Calculated properties

BaIr2In9 intermetallic [P6/mmm], r2SCAN structure | DFT-PBEsol | product ρλ of resistivity and mean free path (constant mean free path, along a): 50.7 ×10⁻¹⁶ Ω m² | product ρλ of resistivity and mean free path (constant mean free path, along c): 33.5 ×10⁻¹⁶ Ω m² | product ρλ of resistivity and mean free path (constant mean free path, from the conductivity's mean over directions): 43.3 ×10⁻¹⁶ Ω m²
transformation of surface-bound MoO2(NH2)Br2 into surface-bound MoO2(HBr)(NH)Br on the Mo/N-terminated (001) facet of β-phase Mo2N | optB88-vdW//rev-vdW-DF2 (remark: this method puts whole depositions too far uphill) | reaction energy (each species adsorbed separately): 1.59 eV
Ru(dmbd)(CO)3 adsorbed on Ru(0001) precovered with 3.8 NH per nm², 1.59 nm² cell, dmbd: 2,3-dimethylbutadiene | r2SCAN+rVV10//rev-vdW-DF2 (remark: the same calculation in rev-vdW-DF2 missed its lab check on clean surfaces; a ligand is bound by another atom than usual; an adsorbed state may be short-lived) | change in adsorption energy from the clean surface (positive if weaker): 0.66 eV
Sc-substituted wurtzite AlN (50% of all cation sites) with substitution limited to every second c-plane cation layer, stress-free, Al24Sc24N48 cell | DFT-r2SCAN | lattice constant a: 3.323 Å | lattice constant c: 5.166 Å